With r2SCAN meta-GGA, we obtain for an Al$_{2}$AsGa$_{2}$Sb$_{3}$(010) slab in Cm, no. 8 (8.5 Å film) a surface energy of 0.61 J/m².

With WC, we obtain for the (100) surface of lead diselenide (PbSe$_{2}$) in I4/mcm, no. 140 (12.8 Å film) (remark: doubtful: it includes the strain energy of another functional's geometry) a surface energy of 0.41 J/m².

With SevenNet-0 (machine-learned potential), we obtain for a Mn$_{5}$Rh(10$\bar{1}$0) slab in P$\bar{6}$2m, no. 189 (7.5 Å film) a surface energy of 2.43 J/m².

With r2SCAN meta-GGA, we obtain for a Co$_{3}$La$_{3}$Sb(0001) slab in P6$_{3}$/m, no. 176 (10.6 Å film) (remark: doubtful) a surface energy of 1.05 J/m².

Calculations on an As$_{2}$NiSr(100) slab in Cmcm, no. 63 (8.7 Å film) with r2SCAN meta-GGA yield a surface energy of 0.89 J/m².

Calculations on a CaCu$_{4}$Mg$_{2}$(100) slab in I4/mmm, no. 139 (16.4 Å film) with r2SCAN+rVV10 (remark: doubtful: it includes the strain energy of another functional's geometry) yield a surface energy of 1.40 J/m².

Calculations on the (11-20) surface of Fe3Ni5 in R3m (4.9 Å film) with N12 (remark: doubtful: it includes the strain energy of another functional's geometry) yield a surface energy of 2.53 J/m².

Calculations on an Au$_{2}$Ga$_{2}$ScY(11$\bar{2}$0) slab in P$\bar{3}$m1, no. 164 (4.4 Å film) with HSE06 hybrid DFT (remark: doubtful: it includes the strain energy of another functional's geometry) yield a surface energy of 1.39 J/m².

With vdW-DF2, we obtain for the (100) surface of TiVAs in P4/nmm (8.9 Å film) (remark: doubtful: it includes the strain energy of another functional's geometry) a surface energy of 1.57 J/m².

With r2SCAN meta-GGA, we obtain for the (001) surface of AuCuSeS3 in P21/m (7.6 Å film) a surface energy of 0.24 J/m².

With r2SCAN meta-GGA, we obtain for the (010) surface of Fe2CoPt3 in Cmmm (17.0 Å film) a surface energy of 2.21 J/m².

With MACE-MPA-0 (machine-learned potential), we obtain for a B$_{2}$CoFeLa(100) slab in I$\bar{4}$m2, no. 119 (7.3 Å film) a surface energy of 1.99 J/m².

With HSE06 hybrid DFT, we obtain for a FeRh$_{4}$Si$_{2}$(10$\bar{1}$1) slab in R$\bar{3}$m, no. 166 (10.4 Å film) (remark: doubtful: it includes the strain energy of another functional's geometry) a surface energy of 2.17 J/m².

With vdW-DF-cx, we obtain for a HfSiTa(001) slab in I4/mmm, no. 139 (7.2 Å film) a surface energy of 2.22 J/m².

With GGA-PBEsol, we obtain for an AlAs$_{5}$BGa$_{3}$(010) slab in Cm, no. 8 (7.7 Å film) a surface energy of 0.68 J/m².

With GGA-PBEsol, we obtain for an Ag$_{2}$Cr$_{2}$MnS$_{6}$(010) slab in C2/m, no. 12 (10.2 Å film) a surface energy of 0.66 J/m².

Calculations on a CoNi$_{2}$Pt(100) slab in I4/mmm, no. 139 (7.2 Å film) with r2SCAN meta-GGA (remark: doubtful: it includes the strain energy of another functional's geometry) yield a surface energy of 2.26 J/m².

With r2SCAN meta-GGA, we obtain for an Au$_{3}$Zn(11$\bar{2}$0) slab in P$\bar{6}$m2, no. 187 (4.4 Å film) a surface energy of 1.01 J/m².

Calculations on a Cl$_{2}$Cs$_{2}$F$_{2}$Pb(100) slab in I4/mmm, no. 139 (4.9 Å film) with r2SCAN+SOC (remark: doubtful: it includes the strain energy of another functional's geometry) yield a surface energy of 0.16 J/m².

With r2SCAN meta-GGA, we obtain for a Mg$_{3}$MoN$_{3}$(001) slab in Cmcm, no. 63 (6.7 Å film) a surface energy of 1.03 J/m².

Calculations on a BiHSrZn(11$\bar{2}$0) slab in P3m1, no. 156 (9.0 Å film) with GGA-PBEsol yield a surface energy of 0.60 J/m².

Calculations on a Pb$_{3}$SeTe$_{2}$(010) slab in Pmmn, no. 59 (9.5 Å film) with rSCAN (remark: doubtful: it includes the strain energy of another functional's geometry) yield a surface energy of 0.23 J/m².

Calculations on an In$_{2}$MgRh$_{3}$(110) slab in P4/mmm, no. 123 (9.0 Å film) with GGA-PBEsol yield a surface energy of 1.61 J/m².

Calculations on a Cs$_{2}$PdS$_{2}$(110) slab in Cmc2$_{1}$, no. 36 (10.6 Å film) with HSE06 hybrid DFT yield a surface energy of 0.48 J/m².